Calculated properties

the gas-phase abstraction Zn(C2H5)2 + H → Zn(CH3CH)(C2H5) + H2; PBE0-D3(BJ)//ωB97X-D3(BJ) (remark: the same calculation in ωB97M-V missed its lab check on activation energies); 298 K activation enthalpy for the doublet channel measured from the separated-reactant asymptote: 7.6 kJ/mol
the gas-phase dissociative ionization e⁻ + HNCO → HNC + O⁺ + 2 e⁻, parent molecule: isocyanic acid; PBE0-D3(BJ)//ωB97X-D3(BJ); thermochemical threshold at 0 K: 19.83 eV
AlIr (space group Pm-3m, no. 221), suspended (110)-oriented film, 1.91 nm in thickness,, 9-layer slab; PBEsol on rescaled r²SCAN geometries (remark: not checked against measurements); energy per atom relative to the bulk crystal at 0 K: 0.177 eV per atom; excess energy per unit nominal surface area at 0 K: 2.02 J/m^2
adsorbed MoCl5 on a dried amorphous SiO2 surface having strained, exposed Si atoms and 1.4 free OH groups per nm², coverage 0.69 per nm², reacted: split into MoCl4 (on O) and Cl (on Si), 1 Mo-Cl bond opened; RPBE-D3//r²SCAN+rVV10 (remark: the same calculation in r2SCAN+rVV10 missed its lab check; one small patch, and a learned potential made the glass; the surface is metastable, as it has a lower form; other products may be lower); energy change on reactive adsorption of the gas-phase molecule (negative if exothermic): -2.88 eV
wurtzite GaN co-doped with Zn (16.7% of cation sites) and Nb (8.33% of cation sites), single-domain, fully relaxed Ga36Zn8Nb4N48 supercell, one special quasi-random structure; r²SCAN+rVV10 (remark: this method missed its lab check); piezoelectric modulus d33: 3.8 pm/V; piezoelectric modulus d31: -1.7 pm/V; piezoelectric modulus d15: -3.1 pm/V; clamped-film piezoelectric coefficient d33,f along c: 2.71 pm/V
a parallel bilayer of MoSe2 midway between AbA BcB and AbA CaC stacking, at -2% biaxial strain, sites lettered from the bottom, anions in capitals; r²SCAN+rVV10 (remark: not checked against measurements); relative energy with respect to AbA BcB stacking: 13.69 meV per unit cell; vertical separation between the closest atomic planes of neighboring layers: 3.390 Å
short-circuited metal-ferroelectric-metal capacitor of P4mm BaTiO3(001) with RuO2-terminated SrRuO3(001) as the metal, ferroelectric thickness 21 cation layers, BaO terminal planes, cubic perovskite SrRuO3 contacts strained to match the film, ideally abrupt interfaces, one domain; r²SCAN+rVV10 (remark: not checked against measurements); out-of-plane strain ε33 at the film's midplane (reference: bulk at the same in-plane lattice): -0.8 %; bulk ⟨Δz⟩ (mean out-of-plane polar cation–anion offset): 0.14 Å
clean monoclinic ZrO2(-111), ordered monolayer of the phosphonic acid C2H7O3P (R-PO(OH)2 → RPO3H* + H*, R = ethyl, H* on a surface anion), molecular coverage 4.51 nm⁻², 2 per periodic cell; optB88-vdW on rev-vdW-DF2 geometries (remark: not checked against measurements; a proton has passed between the heads, so the equation gives their average form); energy change per molecule on reaction of the gas with the uncoated surface (negative if energy is released): -2.94 eV
tetragonal (P42/nmc) HfO2 with Sn on 18.8% of the cation sites, stress-free, one quasi-random Hf26Sn6O64 cell; HSE06 on r²SCAN+rVV10 geometries (remark: the same calculation in r2SCAN+rVV10 missed its lab check; the tetragonal cell is distorted, and is tetragonal only on average); total energy difference with respect to the polar Pca2_1 polymorph: 43.3 meV per formula unit
RuF5 adsorbed on Al-terminated RuAl(100); optB88-vdW//rev-vdW-DF2 (remark: the same calculation in rev-vdW-DF2 missed its lab check on binding energies); adsorption free energy in the harmonic approximation at 200 °C and 10 Pa: -7.73 eV; adsorption free energy in the harmonic approximation at 300 °C and 10 Pa: -7.43 eV; adsorption free energy in the harmonic approximation at 400 °C and 10 Pa: -7.14 eV
Mo(C6H6)2 on am-HfO2 with a surface OH concentration of 6.7×10¹⁴ cm⁻², coverage 0.84 × 10¹⁴ cm⁻², molecular state; r²SCAN+rVV10 (remark: not checked against measurements; one small patch, and a learned potential made the glass); binding energy to the surface (negative if bound): -1.17 eV
SiH2F2 adsorbed on Mo(110); detailed balance with unit sticking on rev-vdW-DF2 (remark: this method missed its lab check on binding energies; some starts fell apart, so it may be short-lived); log10 of the thermal desorption rate constant k_des in s⁻¹ at 200 °C: -5.4; log10 of the thermal desorption rate constant k_des in s⁻¹ at 300 °C: -1.6; log10 of the thermal desorption rate constant k_des in s⁻¹ at 400 °C: 1.1
a-InGaZnO4 (low density, 5.53 g/cc), In atom (bonded to 6 O at 2.09 to 2.49 Å), defect-free quenched configuration #1; r²SCAN with semicore states (remark: such values missed their lab check, which had only other elements; a learned potential made the glass); C_Q (e²qQ/h) of ¹¹⁵In: -256 MHz
2H-WSe2 (space group P63/mmc), Ga on W's site; r²SCAN+rVV10 (remark: the spin is unsure); unpaired electron number in the q = 0 state: 1; unpaired electron number in the q = -2 state: 1; unpaired electron number in the q = -3 state: 0.0; on-site magnetic moment of Ga in the 0 charge state, integrated over the PAW sphere: 0.00 Bohr magnetons; on-site magnetic moment of Ga in the -2 charge state, integrated over the PAW sphere: 0.01 Bohr magnetons
Cu2O(100) with a bridging OH density of 5.6 nm⁻², as a model of the native oxide on Cu, reaction O-H* + Hf(NMe2)4 → O-Hf(NMe2)3* + HNMe2 (Hf(NMe2)4 = tetrakis(dimethylamido)hafnium) at a full inhibitor layer of aniline (bound by aniline + OH* → C6H6N* + H2O; 4.2 per nm²), less one molecule per cell,, 1.43 nm² surface unit cell; HSE06-D3(BJ)//r²SCAN+rVV10 (remark: not checked against measurements); apparent barrier (transition state vs. separated reactants): 0.64 eV; reaction barrier from the adsorbed state: 1.65 eV; reaction energy from the separated reactants to the adsorbed products: 0.16 eV; net reaction energy with reactants and products at infinite separation: -0.44 eV
wurtzite Al0.67Sc0.33N(0001) film sandwiched between two Pt(111) electrodes under short-circuit boundary conditions, 8 cation planes thick, ordered alloy with zigzag chains of the rarer cation, fcc Pt strained to fit the film, abrupt single-domain model, with Si in place of all the outermost cations at its top interface, polarized toward the top interface; TASK on r²SCAN+rVV10 geometries (remark: the same calculation in HSE06 missed its lab check; an electrode reconstructed); n-type Schottky barrier with polarisation pointing away from the interface: 2.19 eV; EC − EF at the interface that the polarisation points towards: 2.94 eV; hole barrier height for polarization directed away from the interface: 1.69 eV; depth of the valence-band maximum below the electrode Fermi level (P toward the interface): 0.94 eV